First-principles data

monoclinic (P21/c) ZrO2 with Ga on 6.25% of the cation sites and compensating vacancies on 1.56% of the O sites, clamped to the polar phase's (001) plane at -3% biaxial strain, in its own lowest orientation, one quasi-random Zr30Ga2O63 cell / r2SCAN+rVV10 (remark: not checked against measurements) / shortest axis of the pseudocubic unit cell: 4.899 Å / b_pc (a_pc ≤ b_pc ≤ c_pc): 5.103 Å / maximum pseudocubic lattice parameter: 5.417 Å
the gas-phase reaction [WF5]2 → 2 WF5 / CCSD(T)//PBE0-D3(BJ) (remark: not checked against measurements; a ground state's spin is unsure) / 298 K dissociation enthalpy: 156.4 kJ mol⁻¹
the gas-phase dissociative ionization e⁻ + GaMe2(OtBu) → GaMe(OtBu) + CH3⁺ + 2 e⁻ / PBE0-D3(BJ)//ωB97X-D3(BJ) (remark: not checked against measurements) / minimum energy thermochemically required for the reaction at 0 K: 13.03 eV
non-crystalline In-Ga oxide of metal composition In:Ga = 3:1, H atom (neighbours In at 2.00 Å (which has 6 O), In at 2.04 Å (5 O), In at 2.17 Å (5 O); nearest O at 2.66 and 2.72 Å) at an O vacancy holding one H (charge +1; as H on metal; the missing O was bonded to 3 In; nearest metals In at 2.0 Å, In at 2.1 Å, In at 2.2 Å, In at 3.7 Å and In at 3.7 Å) / HSE06 on r2SCAN geometries (remark: such values missed their lab check, which had only other elements; a learned potential made the glass) / ²H quadrupole coupling constant C_Q: -0.034 MHz / asymmetry parameter η of the electric field gradient tensor: 0.42